Simulation summary

Within r²SCAN with HSE06 band edges, O substituting for P (O_P) in ZnInPS (R3m) (in the growth that favours it most) (remark: further charges may be stable) is found to have an E_form (EF at midgap) of 0.90 eV. Within r²SCAN with HSE06 band edges, Br substituting for Se (Br_Se) in FeSbSe (P21/c) is found to have a number of unpaired electrons (q = +1) of 0.00 and a number of unpaired electrons (q = 0) of 1. Within DFT (r2SCAN), Cu2(AsO4)Cl (100) (P21/m) (top layer a half-occupied layer of Cu, then Cl) is found to have a μ_loc (topmost Cu atoms) of 0.58 Bohr magnetons. CaMn(BO3)2 (10-14) (R-3) (top layer O, then O and B) was studied in r²SCAN+U, where its height of occupied surface states above the valence-band maximum (VBM) equals 0.65 eV, its bulk CBM minus lowest unoccupied surface-state energy equals 0.90 eV and its mean in-plane tensile surface stress equals 1.2 N/m. A S vacancy defect (Vac_S) in K2ThSeS2 (C2/m) was studied in r²SCAN+rVV10 with HSE06 band edges (remark: further charges may be stable), where its zero-phonon line (ZPL) for hole capture at q = +1 equals 1.97 eV, its E_rel (h⁺ capture at q = +1) equals 0.77 eV, its average vibrational quantum for hole capture by a center of charge +1 equals 20 meV, its lower-bound Huang-Rhys factor for capture of a hole by the defect with charge +1 equals 38.7, its classical activation barrier to radiationless hole capture at a centre of charge +1 equals 0.46 eV and its luminescence band maximum for radiative capture of a hole by the defect with charge +1 equals 1.20 eV. Cu_i migration in β-gallium(III) oxide (q = +1) was studied in CCSD(T) embedded in RPA+ (remark: this method missed its lab check), where its Em along [0 1 0] equals 0.13 eV. Heusler ScNi2In (110) (top layer ScNi2In, then ScNi2In) was studied in DFT (r2SCAN), where its surface energy per unit area equals 1.44 J/m^2. MgHfN2 (21-34) (R-3m) (top layer MgHfN2, then MgHfN2, from the bulk band edges) was studied in DFT (r2SCAN), where its E_vac − E_CBM equals 2.82 eV. Within r²SCAN with HSE06 band edges, Mg substituting for Cu (Mg_Cu) in chalcopyrite copper aluminium diselenide (in the growth that favours it most) (remark: further charges may be stable) is found to have a formation energy in the +1 charge state with the Fermi level at the valence band maximum of -0.39 eV, a formation energy in the 0 charge state with the Fermi level at the valence band maximum of 1.86 eV and a formation energy in the -1 charge state with the Fermi level at the valence band maximum of 4.38 eV. A neutral Mo vacancy defect (Vac_Mo) in 2H-molybdenum diselenide (Mo-rich) was studied in r²SCAN+rVV10, where its defect formation energy (no ionic relaxation) equals 6.26 eV and its change in net magnetic moment equals 4 Bohr magnetons. A self-trapped hole polaron in IrSbS (Pbca) was studied in DFT (r2SCAN) (remark: no self-trapped carrier was found), where its trapping energy equals 0.00 eV. BaCu2P4 (133) (Fddd) (top layer CuP2, then P) was studied in DFT (r2SCAN), where its mean in-plane tensile surface stress equals 0.3 N/m.